Computed values

With r2SCAN, we obtain for a Ga atom (neighbours O at 1.94, 1.94, 1.97 and 2.11 Å; H at 1.55 Å; nearest metal Ga at 2.88 Å; 1.55 Å from the defect) at interstitial H (charge -1; as H on metal; nearest metals Ga at 1.6 Å, Ga at 2.4 Å, Ga at 2.9 Å, Ga at 3.0 Å and Zn at 3.1 Å) in a-Ga-Zn-O (cation ratio Ga:Zn = 5:1) (remark: such values missed their lab check; a learned potential made the glass; usually not the lowest form at this charge) a ⁷¹Ga QCC (C_Q) of -35.5 MHz and an asymmetry parameter of the nuclear quadrupole interaction of 0.76.

Calculations on gaseous SbH2(vinyl) (name: dihydrido(vinyl)antimony) with binary-encounter-Bethe (BEB) theory on Hartree-Fock orbitals with an ωB97M-V threshold (remark: not checked against measurements) yield a total electron-impact ionization cross section at 10 eV of 0.178 Å², a total electron-impact ionization cross section at 12 eV of 0.912 Å², a total electron-impact ionization cross section at 15 eV of 2.48 Å², a total electron-impact ionization cross section at 20 eV of 4.88 Å², a total electron-impact ionization cross section at 30 eV of 8.05 Å² and a total electron-impact ionization cross section at 50 eV of 10.1 Å².

Calculations on an O atom (bonded to 3 In and 1 Zn; 3.58 Å from the defect) at an O vacancy holding one H (charge -1; as H on metal; the missing O was bonded to 2 In and 1 Ga; nearest metals Ga at 2.0 Å, In at 2.7 Å, In at 3.0 Å, In at 3.1 Å and In at 3.4 Å) in non-crystalline In–Ga–Zn oxide with [In]:[Ga]:[Zn] = 10:1:1 with r2SCAN (remark: not checked against measurements; a learned potential made the glass; it may ionize in a larger cell; metals trap two of the electrons, and in HSE06 such forms are almost never as stable as charge +1; includes a lasting rearrangement of the glass; without the cell's charged background, about 0.2 eV higher per unit of positive charge; with the core hole its sign may differ) yield an initial-state O 1s core-level binding energy shift relative to the O average in the defect-free film of -0.09 eV and a change in the atom's initial-state O 1s binding energy on introducing the defect of -0.13 eV.

Calculations on the reaction AlCl3(g) + H* → AlCl2* + HCl(g) (exchange with a surface group; the molecule's Cl atom bonds to the surface group's H atom, and the rest of the molecule stays on the surface) at a surface N adatom on H-covered AlN(0001) with a 2×2 N-adatom reconstruction (1.00 nm² cell) with r2SCAN+rVV10 (remark: not checked against measurements; no saddle was found) yield a surface reaction barrier from the adsorbed reactant, E_act of 2.07 eV.

With r2SCAN+rVV10 on rev-vdW-DF2 geometries, we obtain for an ordered monolayer of the thiol C11H24OS (R-SH → RS* + H*, R = 11-hydroxyundecyl, H* on a surface anion) on bare monoclinic WO3(001) substrate (3.69 molecules per nm², 2 per cell) (remark: this kind of calculation missed its lab check; such changes were mostly too negative; protons moved, so the layer isn't quite the equation's product) a WF shift vs. uncoated substrate (flat-band vacuum-level step) of -1.42 eV.

Calculations on the transformation of CH3C(O)OOH plus GeF(SiH3)3 into CH3COOH plus GeF(SiH3)2(OSiH3) under aqueous conditions (undissociated molecules at 1 mol/L in pure water, no explicit solvent) with PBE0-D3(BJ)/SMD//B3LYP-D4 (remark: checked against only a few measurements) yield a free-energy change ΔG from reactants to products at 25 °C of -417.8 kJ/mol.

With PBE0-D3(BJ), we obtain for gaseous Si(CH3)3(OH) a C-H interatomic distance of 1.09 Å, a shortest Si–C bond of 1.860 Å, a maximum silicon–carbon bond distance of 1.87 Å, a Si-O interatomic distance of 1.66 Å and an O-H interatomic distance of 0.96 Å.

With r2SCAN, we obtain for an O atom (bonded to 3 In at 2.02 to 2.14 Å) in a-In-Ga-O (cation ratio In:Ga = 2:1) (defect-free, quenched sample 2) (remark: such values missed their lab check; a learned potential made the glass) a ¹⁷O QCC (C_Q) of 6.22 MHz and an asymmetry parameter of the nuclear quadrupole interaction of 0.20.

With r2SCAN, we obtain for an O atom (bonded to 3 Ga and 1 Zn; 3.20 Å from the defect) at an O vacancy (charge 0; the missing O was bonded to 1 Ga and 3 Zn; nearest metals Zn at 1.4 Å, Ga at 1.6 Å, Zn at 2.0 Å, Zn at 2.0 Å and Ga at 3.1 Å) in non-crystalline In–Ga–Zn oxide with [In]:[Ga]:[Zn] = 1:3:2 (remark: not checked against measurements; a learned potential made the glass; with the core hole its sign may differ) an initial-state O 1s core-level binding energy shift relative to the O average in the defect-free film of 0.64 eV and a change in the atom's initial-state O 1s binding energy on introducing the defect of -0.20 eV.

Calculations on gaseous SiCl2(OSiMe3) (name: dichloro(trimethylsiloxo)silicon) with ωB97M-V without VV10//ωB97X-D3(BJ) (remark: not checked against measurements) yield a static electronic polarizability (α_xx + α_yy + α_zz)/3 of 17.5 Å^3.

Calculations on V_O near the GeO2/Ge(001) interface (0.6 Å into the amorphous GeO2 from interface 1, total charge 0, reaction: Ge-Ge + H2O → Ge-OH + H-Ge) with r2SCAN+rVV10 (remark: one path at one site in one model; an end point may not be fully relaxed; may include a change elsewhere in the stack; not checked against measurements) yield an energy of the transition state with respect to the neutral site plus free H2O of 0.24 eV and a final-state energy relative to the isolated neutral site and gas-phase H2O of -0.73 eV.

With RPBE//rev-vdW-DF2, we obtain for HF on F/Rh(111) at an F precoverage of 13.9 atoms/nm² (1.01 nm² cell) (remark: the same calculation in rev-vdW-DF2 missed its lab check on clean surfaces; an adsorbed state may be short-lived) an energy of adsorption (negative = exothermic) of 0.88 eV and a shift in adsorption energy vs. the clean surface (positive if weaker) of 0.93 eV.

Calculations on an O atom (bonded to 1 H at 1.00 Å, 1 Si at 1.68 Å and 1 Ga at 2.15 Å; bonded to the added H; 0.6 Å into the amorphous InGaZnO4 from the interface) at interstitial H (charge +1; at the interface) in a stack of amorphous SiO2 film on amorphous InGaZnO4 with PBEsol ΔSCF on HSE06 geometries (remark: atoms' shifts narrowly missed their lab check; one small model of the interface; includes a wider rearrangement of the stack) yield an O 1s BE shift vs. the same atom without the defect of 1.27 eV, an initial-state contribution to the O 1s core-level shift relative to the same atom without the defect of 0.56 eV and a core-hole screening contribution to the O 1s shift with respect to the same atom in the absence of the defect of 0.71 eV.

With scalar-relativistic Hartree-Fock, we obtain for the isolated neutral V–Zn diatomic system (lowest electronic state found, relative to the separate atoms) (remark: not checked against measurements) an interatomic potential at 1.2 Å of 40.03 eV, an interatomic potential at 1.3 Å of 27.29 eV, an interatomic potential at 1.4 Å of 19.08 eV, an interatomic potential at 1.5 Å of 13.66 eV, an interatomic potential at 1.6 Å of 9.902 eV and an interatomic potential at 1.8 Å of 5.146 eV.

Calculations on Dy-doped, O-deficient anatase TiO2 (2 Dy_Ti + 1 V_O in 8 f.u.) (lowest arrangement found, stress-free, space group P1, the ideal anatase cell's axes a ≤ b) with LDA (remark: the same calculation in PBEsol on the r2SCAN+rVV10 structure missed its lab check; the anatase cell is probably only metastable; the anatase cell is partly reconstructed) yield an ion-clamped dielectric constant in the a direction of 5.31, an ε^∞_bb of 5.17 and a c-axis electronic dielectric constant of 5.36.

With LC-ωPBE-D3(BJ)/SMD//B3LYP-D4, we obtain for Si-Ge bond breaking by HF(aq) in SiGe modeled as a SiH2(OH)-Ge(SiH3)3 cluster (3 further explicit waters, etchant at 1 mol/L, associative path) (remark: this method missed its lab check) a ΔG(separated reactants → reactant complex) at 25 °C of 18.5 kJ/mol, a first transition-state Gibbs energy referenced to infinitely separated reactants (silicon–fluorine bond formation and 2 hydrogen transfers, 25 °C) of 53.0 kJ/mol, a Gibbs free energy of the first intermediate (adduct) relative to the separated reactants at 25 °C of 54.5 kJ/mol, a second-intermediate free energy referenced to the free reactants (bond broken, entering group bonded to the centre, 25 °C) of 49.2 kJ/mol, a G(TS3, H transfer) − G(isolated reactants) at 25 °C of 45.8 kJ/mol and a relative Gibbs energy of the post-reaction complex (25 °C, separated reactants as zero) of -61.0 kJ/mol.

With harmonic transition-state theory on r2SCAN+rVV10//rev-vdW-DF2, we obtain for the reaction MoH2(Cp)* → MoH(Cp)* + H* on Mo(321) (remark: the same calculation in rev-vdW-DF2 missed its lab check on barriers; the barrier may be far too high, as the path may not begin at the reactant's lowest pose) a log10 of the forward rate coefficient in s⁻¹ at 200 °C of 8.1, a log10 of the forward rate coefficient in s⁻¹ at 300 °C of 9.2, a log10 of the forward rate coefficient in s⁻¹ at 400 °C of 10.0 and a log10(k_rev/s⁻¹) at 300 °C, per site at unit coverages of 7.4.

With B2GP-PLYP-D3(BJ)//ωB97X-D3(BJ), we obtain for the gas-phase dissociative electron attachment e⁻ + GeMe3(CH2Ph) → GeMe3 + CH2Ph⁻ (remark: not checked against measurements) a thermodynamic threshold energy at 0 K of 2.18 eV.

With LAK + defect scattering theory, we obtain for a Hf(Si) center in CoSi (P213, #198) (remark: not checked against measurements; only the initial slope, as a whole at.% may add far less) a dρ_0/dc (c → 0) of 184 μΩ cm per at.%.

With one-shot HSE06 on r2SCAN+rVV10 orbitals and geometries, we obtain for an unsupported 6-cation-layer (001) slab cleaved from ferroelectric o-ZrO2 (Pca21) (polar axis c, with 2 × (O replaced by NH) on each face per 27 Å² cell, faces named by its polarization as cut) (remark: not checked against measurements; the film left that phase as it relaxed, and what it became depends on the search; rough, as the bare film leaves this phase) a surface functionalization energy per O replaced by NH (from the bare film, reactant NH3, byproduct H2O, negative if downhill) of 1.014 eV.

With B2GP-PLYP-D3(BJ)//ωB97X-D3(BJ), we obtain for the dissociative attachment process e + HSCH2CH2SH → H⁻ + HSCH2CH2S in the gas phase (parent molecule: 1,2-ethanedithiol) (remark: not checked against measurements) a thermodynamic threshold energy at 0 K of 3.07 eV.

Calculations on an In atom (neighbours O at 2.06, 2.06, 2.07, 2.08 and 2.58 Å; nearest metal Zn at 3.00 Å; 3.68 Å from the defect) at an O vacancy holding two H (charge +1; as two H on metals; the missing O was bonded to 1 In and 3 Zn; nearest metals Zn at 1.8 Å, Zn at 1.9 Å, Zn at 2.1 Å, In at 2.6 Å and Ga at 3.2 Å) in non-crystalline In–Ga–Zn oxide with [In]:[Ga]:[Zn] = 1:1:4 with r2SCAN (remark: a learned potential made the glass; this method's Ga and In couplings were 30 to 70% too small in two measured radicals; the isotropic part lacks core polarization; this form is never the stable one in HSE06) yield an isotropic hyperfine constant A_iso of ¹¹⁵In of -29.1 MHz, a smallest-magnitude eigenvalue of the In-115 hyperfine matrix of -26.6 MHz, an intermediate-magnitude principal value of the ¹¹⁵In hyperfine tensor of -29.9 MHz and a largest-magnitude eigenvalue of the In-115 hyperfine matrix of -30.8 MHz.

Calculations on an O atom (bonded to 2 Ga and 1 Zn; 3.30 Å from the defect) at an O vacancy (charge 0; the missing O was bonded to 3 Ga; nearest metals Ga at 1.5 Å, Ga at 1.7 Å, Ga at 2.6 Å, Ga at 3.4 Å and Zn at 3.4 Å) in amorphous In-Ga-Zn oxide (In:Ga:Zn = 1:2:1) with HSE06 on r2SCAN geometries (remark: such values missed their lab check; a learned potential made the glass) yield a ¹⁷O QCC (C_Q) of 3.45 MHz.

With rev-vdW-DF2, we obtain for In in place of one Al atom 4.2 Å below the Al/Ni-terminated NiAl(110) surface a vertical position of In above the clean surface's outermost atoms of -4.13 Å, an off-site relaxation distance of indium of 0.03 Å, an In–Ni nearest-neighbour distance of 2.59 Å, an In–Al nearest-neighbour distance of 2.90 Å, a q_Bader(In) of 0.15 e and a largest atomic displacement in the host lattice of 0.15 Å.